amorphous In-Ga-Zn oxide (In:Ga:Zn = 2:3:1), O atom (neighbours Ga at 1.86 Å (which has 4 O), Ga at 1.91 Å (4 O), In at 2.10 Å (5 O); 1.48 Å from the defect) at an O vacancy (charge +2; the missing O was bonded to 1 In and 2 Ga; nearest metals Ga at 1.9 Å, In at 2.0 Å, Ga at 2.2 Å, In at 2.9 Å and Ga at 3.6 Å); LAK on r2SCAN geometries (remark: such values missed their lab check; a learned potential made the glass; includes a lasting rearrangement of the glass); quadrupole coupling C_Q of ¹⁷O: 3.93 MHz; field-gradient asymmetry η: 0.41
SiO<sub>2</sub>/Si(110) interface, Si atom (bonded to 2 O at 1.61 to 1.63 Å and 2 Si at 2.31 to 2.34 Å; bonded to the added O; 0.6 Å into the Si from the interface) at interstitial O (charge 0; 2.0 Å into the Si from the interface) in a stack; PBEsol ΔSCF on HSE06 geometries (remark: atoms' shifts narrowly missed their lab check; one small model of the interface; the frozen core made Si's shifts 12% too large in test molecules); core-level Si 2p binding-energy shift (relative to the same atom without the defect): 0.55 eV; initial-state part of the Si 2p shift (relative to the same atom without the defect): 0.10 eV; final-state (screening) part of the Si 2p shift (relative to the same atom without the defect): 0.45 eV
cleavage of the Si-C bond of SiF<sub>3</sub>-CH<sub>2</sub>Cl by water in aqueous solution, with SiF<sub>3</sub>-CH<sub>2</sub>Cl as a cluster model of a low-k film as made or after a plasma, +3 explicit H2O, pure H2O, associative; r2SCAN-D4/SMD//B3LYP-D4 (remark: this method missed its lab check); Gibbs energy of the first intermediate relative to the separated reactants (adduct, 25 °C): 8.1 kJ/mol; Gibbs energy of the second intermediate relative to the separated reactants (adduct, 25 °C): 8.6 kJ/mol; Gibbs energy of the third transition state relative to the separated reactants (Si-C breaks and H transfer, 25 °C): 118.1 kJ/mol; Gibbs energy of the product complex relative to the separated reactants (25 °C): -91.5 kJ/mol
β-Si<sub>3</sub>N<sub>4</sub>(0001) covered with NH<sub>2</sub> (6.0 nm⁻²) and NH (6.0 nm⁻²), band of the N-H stretch of hydrogen-bonded NH2 bonded to Si (the lower in wavenumber of 2 such; one mode per cell) at the reacting site after the step N-HfCl(NH2)2* + NH3 → N-Hf(NH2)3* + HCl (earlier: HfCl4 binds at N-H and loses Cl as HCl, then NH3 replaces the grafted group's Cl with NH2, releasing HCl (twice)), lateral cell size 1.5 nm²; r2SCAN+rVV10 (remark: such values missed their lab check in r2SCAN+rVV10; the product may have lower forms; rough for a hydrogen-bonded group); anharmonic wavenumber (Morse estimate): 3017 cm-1
Ru(0001) with no preadsorbed species, band of the symmetric Ru-C stretch of CH2 bonded to C and three Ru (mixed with the skeletal bend at Ru bonded to C and 9 Ru; 2 modes per cell) at the reacting site after the step ZnEt* → Zn* + Et* (earlier: ZnEt2 dissociates at its bond to Et), lateral cell size 1.0 nm²; rev-vdW-DF2 (remark: not checked against measurements; the product may have lower forms); infrared intensity (per cell, field normal to the surface): 0.4 km/mol
aqueous B(OH)<sub>2</sub>-OSi(OH)<sub>3</sub> + H2O reaction (B-O cleavage, borosilicate glass cluster model), +2 explicit H2O, pure H2O, associative; ωB97M-V/SMD//B3LYP-D4 (remark: this method missed its lab check); gas-phase electronic part of the Gibbs energy barrier at 25 °C: -6.9 kJ/mol; continuum solvation part of the Gibbs energy barrier at 25 °C: 19.8 kJ/mol; zero-point part of the Gibbs energy barrier at 25 °C: 6.0 kJ/mol; thermal enthalpy part of the Gibbs energy barrier at 25 °C: -8.6 kJ/mol; entropic (-TΔS) part of the Gibbs energy barrier at 25 °C: 61.9 kJ/mol
amorphous indium gallium zinc oxide with an atomic ratio of In:Ga:Zn = 2:1:1, In atom (neighbours O at 2.02, 2.07, 2.08 and 2.27 Å; H at 2.44 Å; nearest metal Zn at 2.97 Å; 2.26 Å from the defect) at an O vacancy with one H 2.0 Å away (charge 0; as H on metal; the missing O was bonded to 1 In, 1 Ga and 1 Zn; the metals nearest to the vacant site are Ga at 1.7 Å, In at 2.3 Å, Zn at 2.6 Å, Zn at 2.9 Å and Ga at 3.4 Å); HSE06 on r2SCAN geometries (remark: a learned potential made the glass; this form is never the stable one in HSE06); net s spin on the atom (in its PAW sphere): 0.005 electrons; net p spin on the atom (in its PAW sphere): 0.013 electrons; net d spin on the atom (in its PAW sphere): 0.009 electrons
amorphous In-Ga-Zn oxide (In:Ga:Zn = 1:2:1), 12 O atoms (those within 4 Å of the defect) at interstitial H (charge -1; as H on metal; nearest metals Zn at 1.6 Å, Ga at 1.8 Å, Ga at 2.6 Å, Ga at 3.2 Å and In at 3.2 Å); DFT (r2SCAN) (remark: not checked against measurements; a learned potential made the glass; usually not the lowest form at this charge; includes a lasting rearrangement of the glass; without the cell's charged background, about 0.2 eV higher per unit of positive charge); mean initial-state O 1s binding-energy shift (relative to the same atoms without the defect): -0.23 eV
Ga dangling bond (backed by three N) after S addition, near the interface of SiO<sub>2</sub> on the polar faces of GaN, Ga-face GaN(0001)/SiO<sub>2</sub>, interface no. 1, 0.7 Å on the GaN side; hybrid DFT (HSE06) (remark: one site in one model; the passivant also bonds to other atoms); net spin moment (charge state 0): 1 μB; length of the S atom's shortest bond, to Ga (charge state 0): 2.349 Å; intrinsic atomic orbital (IAO) charge of the S atom (charge state 0): 0.04 e; largest Hirshfeld spin of one atom, on S (charge state 0): 0.67 μB
bare NiSi(010), in the setting Pnma, whose b is the shortest axis, C atom (in C2H6N; bonded to 3 H and N; one of 2 alike) of reacted Sn(NMe2)4 (split into C6H18N3Sn (on Ni and Si) and C2H6N (on Si)), coverage 0.44 per nm²; r2SCAN ΔSCF on r2SCAN+rVV10 geometries (remark: not checked against measurements; the thin slab distorts; the surface is metastable, as it has a lower form; other products may be lower); core-level C 1s binding-energy shift (relative to C bonded to 3 H and N in gaseous Sn(NMe2)4, after adding the adsorbate-free surface's work function): -0.90 eV; initial-state part of the C 1s shift (relative to C bonded to 3 H and N in gaseous Sn(NMe2)4, after adding the adsorbate-free surface's work function): 1.12 eV; final-state (screening) part of the C 1s shift (relative to C bonded to 3 H and N in gaseous Sn(NMe2)4, after adding the adsorbate-free surface's work function): -2.02 eV
the reactant complex of the gas-phase protolysis GaF3 + HBr → GaBrF2 + HF, singlet; r2SCAN-D4//ωB97X-D3(BJ) (remark: not checked against measurements); enthalpy at 298 K relative to the separated reactants: -50.7 kJ/mol
BN (space group F-43m), vacancy of B next to interstitial H, charge 0, spin 1, about C3v symmetry, nucleus: N with 3 B at 1.51 to 1.53 Å, with the most spin, mean of 3 alike; r2SCAN on HSE06 geometries; quadrupole coupling eQVzz/h of ¹⁴N: 1.46 MHz; net spin on the atom (in its Voronoi cell): 0.491 electrons
copper impurity at the Σ5 (310)[001] symmetric tilt boundary in fcc iridium, solute coverage of 1.07 nm⁻²; DFT (r2SCAN) (remark: this method missed its lab check); segregation energy from its most stable site in bulk Ir (negative if bound) (most stable site): -0.23 eV
otherwise clean GaP(110), reaction Ga(CH3)2* → GaCH3* + CH3(g) (desorption of a radical) at a surface P atom, 1.25 nm² cell; r2SCAN+rVV10; length of the Ga-C bond before it breaks: 1.96 Å
bare (101) surface of anatase TiO<sub>2</sub>, Mo atom (bonded to 6 F, and to O of the surface) of intact adsorbed MoF6, adsorption density 0.86 nm⁻²; HSE06 ΔSCF on r2SCAN+rVV10 geometries (remark: its lab check passed, but had no case like this; its calibration, in a metal, may not carry over; at best metastable, as a reacted form is lower; less sure, as electrons probably drifted into a level that the hole pulls down; functionals disagree widely; less sure for a transition metal in a compound); core-level Mo 3d5/2 binding energy (from the vacuum level of the adsorbate-free surface, calibrated to one measured line): 241.61 eV
amorphous In-Ga-Zn oxide (In:Ga:Zn = 3:2:1), Ga atom (neighbours O at 1.85, 1.88 and 1.89 Å; H at 1.64 Å; nearest metal Zn at 3.03 Å; 1.64 Å from the defect) at an O vacancy holding one H (charge +1; as H on metal; the missing O was bonded to 1 Ga and 3 Zn; nearest metals Ga at 1.8 Å, Zn at 2.1 Å, Zn at 2.4 Å, Zn at 2.5 Å and In at 3.2 Å); HSE06 ΔSCF on r2SCAN geometries (remark: not checked against measurements; a learned potential made the glass; without the cell's charged background, about 0.2 eV higher per unit of positive charge); core-level Ga 2p binding-energy shift (relative to its element's mean in the defect-free film): 0.12 eV
zinc blende ZnO with Na on 25% of the cation sites and Sc on 25% of the cation sites, stress-free, one quasi-random Zn24Na12Sc12O48 cell; DFT (LDA) (remark: the same calculation in HSE06 missed its lab check); calculated band gap (counting any defect levels): 1.08 eV
interstitial fluorine just below the Al/Co-terminated (110) surface of CoAl, F adlayer at 4.4 at./nm² (3 at./cell), most weakly held atom buried at its energetically preferred site 2.15–4.3 Å down, rest of the layer still on the surface; r2SCAN+rVV10 on rescaled rev-vdW-DF2 geometries (remark: the same calculation in rev-vdW-DF2 missed its lab check on pure metals; the slab may have a lower magnetic state; metastable, as a structure with a displaced host atom lies over 1 eV lower); energy relative to F on the surface: 4.96 eV
unsupported (100) nanosheet comprising 6 cationic layers of orthorhombic Pca21-HfO<sub>2</sub>, polar axis c, 1×2 cell, bare, doped with 1 N for O and 1 F for O per 51 Å² cell, dopants in the outermost cation layer; r2SCAN+rVV10 (remark: not checked against measurements); shortest distance from N to F: 3.02 Å; mean change in the bond vectors far from the dopants: 0.01 Å
amorphous Ga-Zn mixed oxide with a molar Ga-to-Zn ratio of 2:1, Ga atom (bonded to 4 O at 1.83 to 1.91 Å), non-defective cell, melt-quench realization 8; DFT (r2SCAN) (remark: such values missed their lab check; a learned potential made the glass); quadrupole coupling C_Q of ⁷¹Ga: 21.3 MHz; field-gradient asymmetry η: 0.52
F/a-SiO<sub>2</sub> at 4.1 F atoms nm⁻², surface O atom (bonded to Si, and to Mo of the adsorbate; 0.4 Å below the adsorbate-free surface's top heavy atom) beside reacted Mo(NMe2)4 (inserted into a surface Si-O bond), adsorption density 0.69 nm⁻²; PBEsol ΔSCF on r2SCAN+rVV10 geometries (remark: its lab check passed, but had no case like this; one small patch, and a learned potential made the glass; the surface is metastable, as it has a lower form; other products may be lower); core-level O 1s binding energy (from the vacuum level of the adsorbate-free surface, calibrated to one measured line): 535.85 eV; core-level O 1s binding-energy shift (relative to the substrate's own line): -2.93 eV
bare (111)-oriented copper surface, surface Cu atom (bonded to 9 Cu, and to N of the adsorbate; 0.2 Å above the adsorbate-free surface's top heavy atom) beside intact adsorbed SiMe3(NH2), adsorption density 1.14 nm⁻²; r2SCAN+rVV10; shortest bond length Cu-Cu: 2.54 Å; longest bond length Cu-Cu: 2.62 Å; bond length Cu-N (to the adsorbate): 2.12 Å
SiH<sub>3</sub>SiH<sub>2</sub>SiH<sub>2</sub> on CO-covered, Si-terminated CoSi<sub>2</sub>(111) (CO coverage 3.6 nm⁻²), simulation cell of 1.12 nm² in the surface plane; rev-vdW-DF2; net Bader charge on the adsorbate: -0.03 e; work function change on adsorption: -0.43 eV; highest harmonic wavenumber of the adsorbate: 2165 cm-1
wurtzite ZnO, tellurium incorporated on the oxygen sublattice, N↑ − N↓ equivalent to 0 μB at q = +2 and 1 μB at q = +1; DFT (r2SCAN) (remark: one vibration describes it poorly; one charge would lose its carrier to a band; from an extrapolated curve; such barriers missed their lab check, and real ones can be far lower); classical capture barrier from the configuration-coordinate curves (electron capture at charge +2): 0.02 eV